DFT (PBE) run on ordered Hg₀.₅Zn₀.₅Te (space group P6₃mc) finished: calculated density = 6.534 g cm⁻³, mean nearest-neighbour distance = 2.731 Å, a = 4.533 Å, unit-cell edge length c = 14.88 Å, average nearest-neighbor distance at the 4-coordinate Te site = 2.784 Å
DFT (PBEsol) run on LiAgCS₃ (space group Cc) finished: calculated density = 3.447 g cm⁻³, mean nearest-neighbour distance = 1.956 Å, a = 10.31 Å, b-axis length = 6.050 Å, unit-cell edge length c = 7.346 Å, ∠(a, c) of the conventional cell = 110.3 °
DFT (PBE) run on La₃AlO₆ (space group Amm2) finished: calculated density = 6.005 g cm⁻³, mean nearest-neighbour distance = 2.128 Å, a = 3.872 Å, b-axis length = 9.648 Å, unit-cell edge length c = 7.991 Å, average nearest-neighbor distance at the 4-coordinate Al site = 1.919 Å
DFT (PBEsol) run on PbGeSi₁₄ (space group P-42m) finished: calculated density = 3.312 g cm⁻³, mean nearest-neighbour distance = 2.377 Å, a = 5.524 Å, unit-cell edge length c = 11.06 Å, average nearest-neighbor distance at the 4-coordinate Pb site = 2.577 Å
DFT (PBE) run on ordered Hf₀.₅Zr₀.₅NbS₄ (space group P2/m) finished: calculated density = 5.190 g cm⁻³, mean nearest-neighbour distance = 2.594 Å, a = 7.770 Å, b-axis length = 3.881 Å, unit-cell edge length c = 7.894 Å, ∠(a, c) of the conventional cell = 106.9 °
rev-vdW-DF2 run on ordered ReS₀.₂₅Te₁.₇₅ (space group P3m1) finished: calculated density = 9.411 g cm⁻³, mean nearest-neighbour distance = 2.658 Å, a = 3.586 Å, unit-cell edge length c = 26.47 Å, average nearest-neighbor distance at the 6-coordinate Re site = 2.670 Å
r²SCAN+D3(BJ) run on SnC (space group P63/mmc) finished: calculated density = 4.755 g cm⁻³, mean nearest-neighbour distance = 2.058 Å, a = 3.565 Å, unit-cell edge length c = 8.294 Å, average nearest-neighbor distance at the 3-coordinate Sn site = 2.058 Å
DFT-LDA run on calcium zirconate (space group Pnma) finished: calculated density = 4.793 g cm⁻³, mean nearest-neighbour distance = 2.120 Å, a = 5.709 Å, b-axis length = 7.907 Å, unit-cell edge length c = 5.504 Å, average nearest-neighbor distance at the 6-coordinate Zr site = 2.081 Å [expt.: density = 4.621 g/cm³ (perovskite type, X-ray cell volume), a = 4.02 Å (perovskite, on the paper's own axes)]
DFT (PBEsol) run on TaMoC₂ (space group P4/mmm) finished: calculated density = 11.84 g cm⁻³, mean nearest-neighbour distance = 2.188 Å, a = 3.095 Å, unit-cell edge length c = 4.404 Å, average nearest-neighbor distance at the 6-coordinate Mo site = 2.193 Å
rev-vdW-DF2 run on ordered Al₀.₃₇₅Ga₀.₆₂₅N (space group Pmm2) finished: calculated density = 5.170 g cm⁻³, mean nearest-neighbour distance = 1.897 Å, a = 4.576 Å, b-axis length = 6.626 Å, unit-cell edge length c = 5.738 Å, average nearest-neighbor distance at the 3-coordinate Ga site = 1.933 Å
DFT (PBEsol) run on SiSn (space group P63/mmc) finished: calculated density = 4.548 g cm⁻³, mean nearest-neighbour distance = 2.467 Å, a = 4.236 Å, unit-cell edge length c = 13.80 Å, average nearest-neighbor distance at the 4-coordinate Sn site = 2.653 Å
DFT (PBEsol) run on HgZn₂In (space group F-43m) finished: calculated density = 9.334 g cm⁻³, mean nearest-neighbour distance = 2.954 Å, a = 6.822 Å, average nearest-neighbor distance at the 8-coordinate In site = 2.954 Å
DFT (PBE) run on InYAs₂N₄ (space group P-4m2) finished: calculated density = 6.351 g cm⁻³, mean nearest-neighbour distance = 2.129 Å, a = 4.693 Å, unit-cell edge length c = 4.863 Å, average nearest-neighbor distance at the 3-coordinate As site = 2.197 Å
DFT (PBE) run on ordered ZrMo₀.₅W₀.₅Si₄ (space group C222) finished: calculated density = 6.286 g cm⁻³, mean nearest-neighbour distance = 2.560 Å, a = 8.609 Å, b-axis length = 8.689 Å, unit-cell edge length c = 4.852 Å, average nearest-neighbor distance at the 14-coordinate Zr site = 2.908 Å
DFT-LDA run on PdAl2Si2 (space group P-3m1) finished: calculated density = 4.325 g cm⁻³, mean nearest-neighbour distance = 2.454 Å, a = 3.633 Å, unit-cell edge length c = 7.272 Å, average nearest-neighbor distance at the 7-coordinate Si site = 2.581 Å
DFT (PBE) run on LaYAl₂O₆ (space group P-3m1) finished: calculated density = 4.876 g cm⁻³, mean nearest-neighbour distance = 1.959 Å, a = 3.608 Å, unit-cell edge length c = 11.41 Å, average nearest-neighbor distance at the 5-coordinate Al site = 1.968 Å
r2SCAN meta-GGA run on InSc₅N₆ (space group Cm) finished: calculated density = 4.280 g cm⁻³, mean nearest-neighbour distance = 2.148 Å, a = 11.16 Å, b-axis length = 3.728 Å, unit-cell edge length c = 7.902 Å, ∠(a, c) of the conventional cell = 90.28 °
DFT (PBE) run on Y₃TlZnP₄ (space group P-43m), (001)-plane biaxial strain: +0.8% finished: calculated density = 3.983 g cm⁻³, mean nearest-neighbour distance = 2.644 Å, minimum first-shell distance around Zn = 2.496 Å, maximum distance from Zn to its first-shell neighbors = 2.496 Å, strain along the (001) plane normal = -0.792 %
DFT-LDA run on MgO (space group F-43m) finished: calculated density = 2.890 g cm⁻³, mean nearest-neighbour distance = 1.959 Å, a = 4.524 Å, average nearest-neighbor distance at the 4-coordinate Mg site = 1.959 Å [expt.: MgO (periclase, Fm-3m): density = 3.6 g/cm³ (298 K)]
DFT (PBE) run on CuNiO2 (space group Pmmm) finished: calculated density = 6.824 g cm⁻³, mean nearest-neighbour distance = 2.108 Å, a = 2.978 Å, b-axis length = 2.985 Å, unit-cell edge length c = 4.223 Å, average nearest-neighbor distance at the 6-coordinate Cu site = 2.109 Å
r2SCAN meta-GGA run on aluminum (space group R-3m) finished: calculated density = 1.920 g cm⁻³, mean nearest-neighbour distance = 2.608 Å, a = 7.091 Å, unit-cell edge length c = 19.29 Å, mean first-shell distance at the Al site = 2.687 Å [expt.: Al (phase not stated): density = 2.7 g/cm³ (4.2 K, 99.7% purity)]
DFT (PBE) run on Zr₄Co₇Ge₆ (space group Im-3m), uniaxially strained by +1% along [001] finished: calculated density = 8.201 g cm⁻³, mean nearest-neighbour distance = 2.517 Å, minimum first-shell distance around Zr = 2.778 Å, maximum distance from Zr to its first-shell neighbors = 2.847 Å, strain averaged over the two transverse directions = -0.273 %
DFT (PBEsol) run on beta′-AgZn (space group Pm-3m) finished: calculated density = 9.534 g cm⁻³, mean nearest-neighbour distance = 2.696 Å, a = 3.113 Å, average nearest-neighbor distance at the 8-coordinate Ag site = 2.696 Å [expt.: a = 3.156 Å (CsCl type)]
DFT (PBE) run on zinc-blende ZnS (space group F-43m), -1% uniaxial strain along [110] finished: calculated density = 4.027 g cm⁻³, mean nearest-neighbour distance = 2.352 Å, minimum first-shell distance around S = 2.352 Å, maximum distance from S to its first-shell neighbors = 2.357 Å, strain averaged over the two transverse directions = 0.286 % [expt.: unstrained ZnS (sphalerite, F-43m): density = 4.1 g/cm³]